Simulation summary

Ti5Mo2C3N4 [#8] (+3% biaxial strain in the (001) plane) was studied in PBEsol, where its volume equals 10.0 Å³ per atom.
Sn2ZrTiO6 [P4mm] was studied in PBEsol, where its density equals 5.840 g/cm³, its mean distance to the nearest neighbour equals 1.995 Å, its lattice constant a equals 5.543 Å, its lattice constant c equals 4.372 Å and its shortest distance from Sn to another atom equals 2.384 Å.
W2MoReTe8 [#6] (-0.8% biaxial strain in the (001) plane) was studied in PBE+D3(BJ), where its lattice constant a equals 6.231 Å, its lattice constant b equals 3.423 Å, its lattice constant c equals 13.81 Å, its density equals 9.443 g/cm³, its mean distance to the nearest neighbour equals 2.719 Å and its shortest distance from W to its first shell of neighbours equals 2.678 Å.
Sr2RhO2S2 [Imm2] (-0.75% uniaxial strain along [001]) was studied in PBE, where its longest distance from S to its first shell of neighbours equals 2.583 Å and its mean transverse strain equals 0.194 %.